Relaxed structures from a DFT study of SiH3SiH2SiH2 adsorbed on Si-terminated CoSi2(111) precovered with 9.0 Cl per nm²

They can include metastable forms and reference structures, such as a clean host or a free molecule. Learned potentials proposed many of the starting structures, and made any amorphous part.

A slab (Cl10Co36H7Si75), relaxed in rev-vdW-DF2 with the first 54 atoms held:
128
Lattice="11.3475 0 0 -5.6737 9.8272 0 0 0 30" pbc="T T F"
Si 0 2.184 6
Si 3.783 2.184 6
Si 7.565 2.184 6
Si -1.891 5.46 6
Si 1.891 5.46 6
Si 5.674 5.46 6
Si -3.782 8.735 6
Si 0 8.735 6
Si 3.783 8.735 6
Co 1.891 1.092 6.772
Co 5.674 1.092 6.772
Co 9.456 1.092 6.772
Co 0 4.368 6.772
Co 3.783 4.368 6.772
Co 7.565 4.368 6.772
Co -1.891 7.643 6.772
Co 1.891 7.643 6.772
Co 5.674 7.643 6.772
Si 0 0 7.544
Si 3.783 0 7.544
Si 7.565 0 7.544
Si -1.891 3.276 7.544
Si 1.891 3.276 7.544
Si 5.674 3.276 7.544
Si -3.783 6.552 7.544
Si 0 6.552 7.544
Si 3.783 6.552 7.544
Si 1.891 1.092 9.088
Si 5.674 1.092 9.088
Si 9.456 1.092 9.088
Si 0 4.368 9.088
Si 3.783 4.368 9.088
Si 7.565 4.368 9.088
Si -1.891 7.643 9.088
Si 1.891 7.643 9.088
Si 5.674 7.643 9.088
Co 0 0 9.861
Co 3.783 0 9.861
Co 7.565 0 9.861
Co -1.891 3.276 9.861
Co 1.891 3.276 9.861
Co 5.674 3.276 9.861
Co -3.783 6.552 9.861
Co 0 6.552 9.861
Co 3.783 6.552 9.861
Si 0 2.184 10.633
Si 3.783 2.184 10.633
Si 7.565 2.184 10.633
Si -1.891 5.46 10.633
Si 1.891 5.46 10.633
Si 5.674 5.46 10.633
Si -3.782 8.735 10.633
Si 0 8.735 10.633
Si 3.783 8.735 10.633
Si 0.006 0.017 12.165
Si 7.569 0.018 12.171
Si -1.891 3.285 12.183
Si 1.887 3.264 12.184
Si 5.66 3.261 12.171
Si -3.766 6.545 12.165
Si 3.769 6.543 12.166
Si 0.01 6.551 12.183
Si -1.869 9.817 12.169
Co 5.674 5.44 12.938
Co -3.758 8.741 12.946
Co -0.009 2.196 12.982
Co 3.772 2.155 12.956
Co 7.555 2.206 12.961
Co 1.883 5.443 12.975
Co -1.874 5.464 12.979
Co 0.031 8.736 12.96
Co 3.776 8.749 12.951
Si 5.679 7.641 13.556
Si 1.86 1.084 13.721
Si 5.673 1.091 13.729
Si 9.445 1.097 13.707
Si 3.786 4.357 13.686
Si 7.572 4.399 13.719
Si 1.914 7.621 13.721
Si -1.881 7.654 13.704
Si -0.001 4.368 13.775
Si 3.71 2.138 15.205
Si 7.548 2.269 15.213
Si 5.649 5.471 15.223
Si -3.776 8.731 15.233
Si 0.063 8.712 15.213
Si 3.775 8.763 15.241
Si -0.066 2.171 15.272
Si 1.923 5.43 15.261
Si -1.894 5.524 15.263
Co 5.663 7.656 15.781
Co 9.373 1.123 16.029
Co 3.791 4.311 15.992
Co -1.847 7.7 16.021
Co 1.777 1.078 16.072
Co 5.662 1.098 16.113
Co 7.59 4.479 16.073
Co 1.949 7.568 16.072
Co -0.018 4.376 16.19
Si 3.762 0.018 16.527
Si 5.673 3.285 16.487
Si 1.873 9.82 16.526
Si 1.833 3.243 16.593
Si -1.912 3.359 16.615
Si 0.051 6.528 16.596
Si 3.915 6.526 16.715
Si -3.838 6.7 16.71
Si 5.561 9.731 16.721
Cl 2.595 0.457 18.242
Cl 3.211 3.601 18.211
Cl 6.606 4.066 18.215
Cl 2.073 8.584 18.237
Cl 9.111 2.024 18.27
Cl -0.935 7.436 18.27
Cl 5.667 1.076 18.409
Si 0.068 4.312 18.584
Cl 4.164 6.441 18.799
Cl -3.915 6.976 18.79
Cl 5.358 9.55 18.804
H 0.584 2.944 18.962
H 1.13 5.274 19.05
H 8.435 4.345 20.129
Si -1.469 4.624 20.363
H -1.329 6.013 20.899
H -0.88 1.681 21.398
Si -0.611 3.063 21.897
H 0.868 3.246 22.018
H -1.226 3.221 23.249

A slab (Cl10Co36H7Si75), relaxed in rev-vdW-DF2 with the first 54 atoms held:
128
Lattice="11.3475 0 0 -5.6737 9.8272 0 0 0 30" pbc="T T F"
Si 0 2.184 6
Si 3.783 2.184 6
Si 7.565 2.184 6
Si -1.891 5.46 6
Si 1.891 5.46 6
Si 5.674 5.46 6
Si -3.782 8.735 6
Si 0 8.735 6
Si 3.783 8.735 6
Co 1.891 1.092 6.772
Co 5.674 1.092 6.772
Co 9.456 1.092 6.772
Co 0 4.368 6.772
Co 3.783 4.368 6.772
Co 7.565 4.368 6.772
Co -1.891 7.643 6.772
Co 1.891 7.643 6.772
Co 5.674 7.643 6.772
Si 0 0 7.544
Si 3.783 0 7.544
Si 7.565 0 7.544
Si -1.891 3.276 7.544
Si 1.891 3.276 7.544
Si 5.674 3.276 7.544
Si -3.783 6.552 7.544
Si 0 6.552 7.544
Si 3.783 6.552 7.544
Si 1.891 1.092 9.088
Si 5.674 1.092 9.088
Si 9.456 1.092 9.088
Si 0 4.368 9.088
Si 3.783 4.368 9.088
Si 7.565 4.368 9.088
Si -1.891 7.643 9.088
Si 1.891 7.643 9.088
Si 5.674 7.643 9.088
Co 0 0 9.861
Co 3.783 0 9.861
Co 7.565 0 9.861
Co -1.891 3.276 9.861
Co 1.891 3.276 9.861
Co 5.674 3.276 9.861
Co -3.783 6.552 9.861
Co 0 6.552 9.861
Co 3.783 6.552 9.861
Si 0 2.184 10.633
Si 3.783 2.184 10.633
Si 7.565 2.184 10.633
Si -1.891 5.46 10.633
Si 1.891 5.46 10.633
Si 5.674 5.46 10.633
Si -3.782 8.735 10.633
Si 0 8.735 10.633
Si 3.783 8.735 10.633
Si 0.005 0.016 12.165
Si 7.568 0.019 12.171
Si -1.891 3.284 12.182
Si 1.887 3.264 12.184
Si 5.659 3.262 12.171
Si -3.765 6.544 12.164
Si 3.768 6.543 12.166
Si 0.011 6.552 12.183
Si -1.869 9.818 12.169
Co 5.674 5.44 12.939
Co -3.758 8.74 12.945
Co -0.01 2.194 12.981
Co 3.772 2.155 12.956
Co 7.554 2.207 12.961
Co 1.884 5.443 12.976
Co -1.872 5.462 12.978
Co 0.03 8.736 12.962
Co 3.775 8.749 12.953
Si 5.679 7.641 13.553
Si 1.861 1.084 13.72
Si 5.673 1.092 13.731
Si 9.443 1.098 13.706
Si 3.787 4.357 13.687
Si 7.572 4.401 13.72
Si 1.912 7.621 13.722
Si -1.881 7.653 13.703
Si 0.001 4.365 13.774
Si 3.712 2.138 15.205
Si 7.546 2.273 15.213
Si 5.649 5.474 15.224
Si -3.778 8.731 15.231
Si 0.06 8.714 15.217
Si 3.766 8.766 15.243
Si -0.066 2.167 15.271
Si 1.925 5.429 15.263
Si -1.888 5.521 15.26
Co 5.654 7.662 15.775
Co 9.367 1.126 16.027
Co 3.796 4.312 15.993
Co -1.849 7.696 16.02
Co 1.78 1.076 16.071
Co 5.661 1.103 16.117
Co 7.594 4.485 16.075
Co 1.941 7.568 16.075
Co -0.01 4.367 16.189
Si 3.763 0.015 16.528
Si 5.68 3.291 16.497
Si 1.87 9.822 16.529
Si 1.84 3.238 16.596
Si -1.908 3.361 16.612
Si 0.046 6.522 16.595
Si 3.908 6.528 16.713
Si -3.845 6.705 16.695
Si 5.556 9.738 16.718
Cl 2.595 0.458 18.242
Cl 3.239 3.596 18.203
Cl 6.621 4.078 18.224
Cl 2.052 8.582 18.24
Cl 9.107 2.035 18.268
Cl -0.958 7.394 18.281
Cl 5.665 1.084 18.412
Si 0.116 4.305 18.581
Cl 4.15 6.447 18.799
Cl -3.966 7.035 18.761
Cl 5.344 9.57 18.803
H 0.664 2.957 18.986
H 1.171 5.301 18.989
H -2.83 4.938 20.041
Si -1.433 4.543 20.36
H -1.476 3.201 21.028
H -0.306 7.421 21.221
Si -0.415 6.063 21.835
H 0.962 5.575 22.148
H -1.187 6.174 23.109

A slab (Cl10Co36H7Si75), relaxed in rev-vdW-DF2 with the first 54 atoms held:
128
Lattice="11.3475 0 0 -5.6737 9.8272 0 0 0 30" pbc="T T F"
Si 0 2.184 6
Si 3.783 2.184 6
Si 7.565 2.184 6
Si -1.891 5.46 6
Si 1.891 5.46 6
Si 5.674 5.46 6
Si -3.782 8.735 6
Si 0 8.735 6
Si 3.783 8.735 6
Co 1.891 1.092 6.772
Co 5.674 1.092 6.772
Co 9.456 1.092 6.772
Co 0 4.368 6.772
Co 3.783 4.368 6.772
Co 7.565 4.368 6.772
Co -1.891 7.643 6.772
Co 1.891 7.643 6.772
Co 5.674 7.643 6.772
Si 0 0 7.544
Si 3.783 0 7.544
Si 7.565 0 7.544
Si -1.891 3.276 7.544
Si 1.891 3.276 7.544
Si 5.674 3.276 7.544
Si -3.783 6.552 7.544
Si 0 6.552 7.544
Si 3.783 6.552 7.544
Si 1.891 1.092 9.088
Si 5.674 1.092 9.088
Si 9.456 1.092 9.088
Si 0 4.368 9.088
Si 3.783 4.368 9.088
Si 7.565 4.368 9.088
Si -1.891 7.643 9.088
Si 1.891 7.643 9.088
Si 5.674 7.643 9.088
Co 0 0 9.861
Co 3.783 0 9.861
Co 7.565 0 9.861
Co -1.891 3.276 9.861
Co 1.891 3.276 9.861
Co 5.674 3.276 9.861
Co -3.783 6.552 9.861
Co 0 6.552 9.861
Co 3.783 6.552 9.861
Si 0 2.184 10.633
Si 3.783 2.184 10.633
Si 7.565 2.184 10.633
Si -1.891 5.46 10.633
Si 1.891 5.46 10.633
Si 5.674 5.46 10.633
Si -3.782 8.735 10.633
Si 0 8.735 10.633
Si 3.783 8.735 10.633
Si 0 0.016 12.166
Si 3.787 0.02 12.171
Si -1.886 3.266 12.183
Si 1.899 3.285 12.184
Si 5.693 3.261 12.169
Si -3.768 6.54 12.164
Si -0.007 6.547 12.182
Si 3.771 6.539 12.165
Si 1.876 9.815 12.171
Co 5.681 5.436 12.945
Co -3.766 8.744 12.939
Co 0.011 2.198 12.976
Co 3.802 2.207 12.956
Co 7.579 2.158 12.962
Co -1.884 5.442 12.978
Co 1.878 5.463 12.981
Co -0.026 8.733 12.961
Co 3.767 8.735 12.953
Si 5.678 7.64 13.553
Si 1.903 1.093 13.688
Si 5.673 1.092 13.731
Si 9.486 1.085 13.722
Si 3.775 4.398 13.72
Si 7.561 4.354 13.703
Si -1.916 7.62 13.72
Si 1.879 7.651 13.706
Si 0.002 4.368 13.774
Si 7.614 2.143 15.217
Si 3.787 2.268 15.205
Si 5.679 5.458 15.23
Si -3.807 8.749 15.224
Si -0.086 8.707 15.213
Si 3.747 8.734 15.243
Si 0.043 2.169 15.263
Si -1.942 5.426 15.26
Si 1.873 5.525 15.271
Co 5.648 7.651 15.775
Co 1.947 1.108 15.993
Co 7.54 4.305 16.02
Co 1.817 7.704 16.027
Co 5.657 1.097 16.117
Co 9.546 1.087 16.075
Co 3.741 4.472 16.071
Co -1.978 7.56 16.075
Co -0.005 4.377 16.189
Si 7.559 0.021 16.529
Si 5.651 3.285 16.528
Si -1.901 9.814 16.497
Si -1.842 3.25 16.595
Si 1.898 3.339 16.596
Si -0.082 6.523 16.612
Si 7.401 6.529 16.696
Si 3.801 6.698 16.719
Si -5.59 9.73 16.714
Cl 8.724 0.483 18.24
Cl 2.288 1.948 18.203
Cl 4.683 4.076 18.241
Cl -2.112 8.605 18.224
Cl 8.248 3.684 18.281
Cl 0.899 7.474 18.268
Cl 5.676 1.104 18.412
Si 0.112 4.298 18.581
Cl 7.055 6.468 18.761
Cl 3.84 6.965 18.803
Cl -5.4 9.562 18.799
H -0.223 2.887 18.99
H 1.553 4.498 18.987
H -1.908 6.532 20.043
Si -0.868 5.519 20.361
H 0.272 6.227 21.029
H 8.547 3.106 21.221
Si -1.677 3.877 21.834
H -0.567 2.926 22.146
H -2.157 4.491 23.109

A slab (Cl10Co36H7Si75), relaxed in rev-vdW-DF2 with the first 54 atoms held:
128
Lattice="11.3475 0 0 -5.6737 9.8272 0 0 0 30" pbc="T T F"
Si 0 2.184 6
Si 3.783 2.184 6
Si 7.565 2.184 6
Si -1.891 5.46 6
Si 1.891 5.46 6
Si 5.674 5.46 6
Si -3.782 8.735 6
Si 0 8.735 6
Si 3.783 8.735 6
Co 1.891 1.092 6.772
Co 5.674 1.092 6.772
Co 9.456 1.092 6.772
Co 0 4.368 6.772
Co 3.783 4.368 6.772
Co 7.565 4.368 6.772
Co -1.891 7.643 6.772
Co 1.891 7.643 6.772
Co 5.674 7.643 6.772
Si 0 0 7.544
Si 3.783 0 7.544
Si 7.565 0 7.544
Si -1.891 3.276 7.544
Si 1.891 3.276 7.544
Si 5.674 3.276 7.544
Si -3.783 6.552 7.544
Si 0 6.552 7.544
Si 3.783 6.552 7.544
Si 1.891 1.092 9.088
Si 5.674 1.092 9.088
Si 9.456 1.092 9.088
Si 0 4.368 9.088
Si 3.783 4.368 9.088
Si 7.565 4.368 9.088
Si -1.891 7.643 9.088
Si 1.891 7.643 9.088
Si 5.674 7.643 9.088
Co 0 0 9.861
Co 3.783 0 9.861
Co 7.565 0 9.861
Co -1.891 3.276 9.861
Co 1.891 3.276 9.861
Co 5.674 3.276 9.861
Co -3.783 6.552 9.861
Co 0 6.552 9.861
Co 3.783 6.552 9.861
Si 0 2.184 10.633
Si 3.783 2.184 10.633
Si 7.565 2.184 10.633
Si -1.891 5.46 10.633
Si 1.891 5.46 10.633
Si 5.674 5.46 10.633
Si -3.782 8.735 10.633
Si 0 8.735 10.633
Si 3.783 8.735 10.633
Si -1.838 3.253 12.173
Si 1.897 3.281 12.181
Si 5.684 3.267 12.166
Si -3.752 6.545 12.188
Si 0.021 6.547 12.183
Si 3.801 6.546 12.172
Si -5.663 9.82 12.179
Si -1.894 9.822 12.173
Si 1.893 9.803 12.169
Co 7.574 2.177 12.902
Co -1.853 5.416 12.935
Co 5.704 5.465 12.948
Co -0.009 8.737 12.92
Co 3.789 2.164 12.951
Co 1.897 5.496 13.002
Co -3.795 8.74 12.962
Co 3.781 8.703 12.989
Co 0.053 2.169 13.063
Si 9.436 1.073 13.551
Si 3.8 4.355 13.57
Si 5.703 1.096 13.72
Si 7.574 4.347 13.69
Si -1.895 7.626 13.652
Si 5.667 7.638 13.75
Si 1.955 1.058 13.805
Si 0.04 4.37 13.782
Si 1.87 7.702 13.792
Si 7.63 2.148 15.195
Si -1.842 5.386 15.201
Si 5.725 5.442 15.243
Si -0.119 8.76 15.195
Si 3.857 2.147 15.259
Si 1.85 5.643 15.312
Si -3.814 8.733 15.253
Si 3.801 8.733 15.34
Si 0.244 2.199 15.351
Co 9.647 1.162 15.763
Co 3.757 4.431 15.787
Co -1.927 7.579 15.931
Co 5.833 1.081 16.033
Co 7.594 4.308 15.997
Co 5.651 7.606 16.079
Co 2.063 0.965 16.23
Co 0.07 4.43 16.216
Co 1.812 7.874 16.152
Si -3.718 6.491 16.527
Si -1.765 3.22 16.557
Si 2.005 3.383 16.621
Si 5.591 3.341 16.66
Si -0.134 6.59 16.705
Si 3.697 6.559 16.745
Si 11.337 0.005 16.775
Si 7.883 0.24 16.825
Si -2.286 9.173 17.431
Cl 5.062 0.53 18.066
Cl 8.306 3.758 18.199
Cl 2.268 2.066 18.282
Cl 6.49 6.869 18.251
Cl 0.853 7.564 18.311
Si 0.053 4.369 18.617
Cl 5.291 3.57 18.73
Cl 11.119 0.047 18.85
Cl 3.581 6.387 18.835
Cl 8.007 0.498 18.902
H -0.302 2.954 18.985
H 1.441 4.585 19.147
Cl -2.79 8.88 19.454
H -2.485 6.139 19.812
Si -1.197 5.538 20.253
H -0.355 6.609 20.875
H 8.856 2.79 21.196
Si -1.586 3.813 21.802
H -0.286 3.158 22.138
H -2.207 4.328 23.06

A slab (Cl10Co36H7Si75), relaxed in rev-vdW-DF2 with the first 54 atoms held:
128
Lattice="11.3475 0 0 -5.6737 9.8272 0 0 0 30" pbc="T T F"
Si 0 2.184 6
Si 3.783 2.184 6
Si 7.565 2.184 6
Si -1.891 5.46 6
Si 1.891 5.46 6
Si 5.674 5.46 6
Si -3.782 8.735 6
Si 0 8.735 6
Si 3.783 8.735 6
Co 1.891 1.092 6.772
Co 5.674 1.092 6.772
Co 9.456 1.092 6.772
Co 0 4.368 6.772
Co 3.783 4.368 6.772
Co 7.565 4.368 6.772
Co -1.891 7.643 6.772
Co 1.891 7.643 6.772
Co 5.674 7.643 6.772
Si 0 0 7.544
Si 3.783 0 7.544
Si 7.565 0 7.544
Si -1.891 3.276 7.544
Si 1.891 3.276 7.544
Si 5.674 3.276 7.544
Si -3.783 6.552 7.544
Si 0 6.552 7.544
Si 3.783 6.552 7.544
Si 1.891 1.092 9.088
Si 5.674 1.092 9.088
Si 9.456 1.092 9.088
Si 0 4.368 9.088
Si 3.783 4.368 9.088
Si 7.565 4.368 9.088
Si -1.891 7.643 9.088
Si 1.891 7.643 9.088
Si 5.674 7.643 9.088
Co 0 0 9.861
Co 3.783 0 9.861
Co 7.565 0 9.861
Co -1.891 3.276 9.861
Co 1.891 3.276 9.861
Co 5.674 3.276 9.861
Co -3.783 6.552 9.861
Co 0 6.552 9.861
Co 3.783 6.552 9.861
Si 0 2.184 10.633
Si 3.783 2.184 10.633
Si 7.565 2.184 10.633
Si -1.891 5.46 10.633
Si 1.891 5.46 10.633
Si 5.674 5.46 10.633
Si -3.782 8.735 10.633
Si 0 8.735 10.633
Si 3.783 8.735 10.633
Si -1.869 3.272 12.178
Si 1.883 3.277 12.169
Si 5.7 3.256 12.16
Si -3.763 6.543 12.175
Si -0.002 6.544 12.174
Si 3.782 6.559 12.173
Si -5.672 9.826 12.188
Si -1.882 9.804 12.164
Si 1.909 9.824 12.174
Co 3.778 2.16 12.945
Co 5.693 5.441 12.92
Co -3.772 8.724 12.939
Co 0.015 2.18 12.986
Co 7.602 2.181 12.979
Co -1.885 5.459 12.964
Co 1.876 5.482 12.979
Co 0.023 8.716 12.971
Co 3.776 8.734 12.983
Si 5.678 1.086 13.591
Si 3.783 4.356 13.56
Si 1.902 1.081 13.72
Si -0.006 4.358 13.732
Si 7.567 4.362 13.726
Si 5.678 7.63 13.659
Si -1.871 7.653 13.715
Si 9.476 1.084 13.759
Si 1.889 7.656 13.783
Si 5.617 5.383 15.189
Si -1.893 5.492 15.226
Si -3.773 8.723 15.19
Si 0.046 2.21 15.277
Si 3.731 2.192 15.272
Si 7.646 2.192 15.274
Si 1.786 5.505 15.264
Si 3.72 8.715 15.273
Si 0.03 8.819 15.28
Co 5.711 1.204 15.815
Co 3.666 4.4 15.794
Co 5.656 7.576 15.936
Co 1.925 1.035 16.055
Co 9.511 1.055 16.105
Co -0.059 4.37 16.081
Co 7.508 4.388 16.061
Co -1.851 7.721 16.058
Co 1.893 7.706 16.25
Si -3.791 6.565 16.442
Si 5.691 9.728 16.461
Si 3.719 6.47 16.593
Si 0.009 6.643 16.642
Si 3.938 0.115 16.722
Si 1.919 3.268 16.734
Si 5.504 3.343 16.693
Si 9.452 3.278 16.697
Si 7.514 0.089 16.768
Cl 1.124 0.173 18.238
Cl 5.147 6.946 18.199
Cl -2.84 7.255 18.219
Cl 10.032 1.851 18.268
Cl 8.117 4.134 18.266
Cl -0.248 5.263 18.273
Cl 7.183 0.755 18.733
Si 1.994 7.481 18.663
Cl 4.136 0.227 18.804
Cl 2 3.196 18.824
Cl 5.182 3.485 18.752
H 2.31 6.029 18.923
H 0.617 7.698 19.229
H 4.442 9.369 19.944
Si 3.312 8.486 20.36
H 5.124 5.873 21.003
H 2.396 9.287 21.234
Si 4.081 6.696 21.686
H 2.922 5.809 22.008
H 4.651 7.213 22.968

A slab (Cl10Co36Si72), relaxed in rev-vdW-DF2 with the first 54 atoms held:
118
Lattice="11.3475 0 0 -5.6737 9.8272 0 0 0 30" pbc="T T F"
Si 0 2.184 6
Si 3.783 2.184 6
Si 7.565 2.184 6
Si -1.891 5.46 6
Si 1.891 5.46 6
Si 5.674 5.46 6
Si -3.782 8.735 6
Si 0 8.735 6
Si 3.783 8.735 6
Co 1.891 1.092 6.772
Co 5.674 1.092 6.772
Co 9.456 1.092 6.772
Co 0 4.368 6.772
Co 3.783 4.368 6.772
Co 7.565 4.368 6.772
Co -1.891 7.643 6.772
Co 1.891 7.643 6.772
Co 5.674 7.643 6.772
Si 0 0 7.544
Si 3.783 0 7.544
Si 7.565 0 7.544
Si -1.891 3.276 7.544
Si 1.891 3.276 7.544
Si 5.674 3.276 7.544
Si -3.783 6.552 7.544
Si 0 6.552 7.544
Si 3.783 6.552 7.544
Si 1.891 1.092 9.088
Si 5.674 1.092 9.088
Si 9.456 1.092 9.088
Si 0 4.368 9.088
Si 3.783 4.368 9.088
Si 7.565 4.368 9.088
Si -1.891 7.643 9.088
Si 1.891 7.643 9.088
Si 5.674 7.643 9.088
Co 0 0 9.861
Co 3.783 0 9.861
Co 7.565 0 9.861
Co -1.891 3.276 9.861
Co 1.891 3.276 9.861
Co 5.674 3.276 9.861
Co -3.783 6.552 9.861
Co 0 6.552 9.861
Co 3.783 6.552 9.861
Si 0 2.184 10.633
Si 3.783 2.184 10.633
Si 7.565 2.184 10.633
Si -1.891 5.46 10.633
Si 1.891 5.46 10.633
Si 5.674 5.46 10.633
Si -3.782 8.735 10.633
Si 0 8.735 10.633
Si 3.783 8.735 10.633
Si 3.783 0.001 12.177
Si -1.854 3.242 12.166
Si 1.92 3.278 12.174
Si 5.692 3.26 12.175
Si -3.772 6.562 12.181
Si 0.018 6.557 12.173
Si 3.817 6.552 12.172
Si 1.899 9.807 12.178
Si 5.675 9.803 12.176
Co 7.582 2.172 12.94
Co -1.883 5.431 12.896
Co -0.007 8.738 12.933
Co 0.062 2.151 13.009
Co 3.795 2.17 12.98
Co 1.912 5.504 12.98
Co 5.709 5.461 12.961
Co 3.78 8.704 13.011
Co -3.799 8.751 12.976
Si 9.46 1.079 13.585
Si 0.016 4.367 13.602
Si 3.804 4.365 13.586
Si -1.9 7.627 13.64
Si 5.705 1.09 13.741
Si 7.577 4.344 13.695
Si 1.955 1.063 13.808
Si 5.665 7.634 13.765
Si 1.868 7.697 13.792
Si -1.853 5.395 15.152
Si -0.109 8.735 15.222
Si 0.206 2.133 15.314
Si 3.844 2.115 15.304
Si 7.613 2.141 15.261
Si 5.737 5.429 15.258
Si 1.907 5.616 15.283
Si -3.826 8.736 15.266
Si 3.787 8.713 15.364
Co 9.601 1.134 15.812
Co 3.793 4.385 15.807
Co 0.087 4.381 15.867
Co -1.937 7.578 15.917
Co 5.797 1.057 16.048
Co 7.634 4.322 16.011
Co 5.638 7.593 16.098
Co 1.813 7.799 16.158
Co 2.019 0.961 16.264
Si -1.726 3.249 16.519
Si -3.72 6.497 16.535
Si 1.96 3.368 16.555
Si -0.121 6.51 16.605
Si 5.656 3.315 16.664
Si 3.702 6.515 16.744
Si 7.809 0.167 16.82
Si 5.643 9.81 16.792
Si -2.318 9.161 17.444
Cl 5.007 0.528 18.095
Cl 6.449 6.861 18.25
Cl 8.651 3.953 18.293
Cl 2.077 2.231 18.351
Cl 0.718 7.328 18.365
Cl 5.463 3.531 18.737
Cl 3.521 6.207 18.81
Cl 11.09 0.06 18.866
Cl 7.959 0.448 18.887
Cl -2.776 8.752 19.462
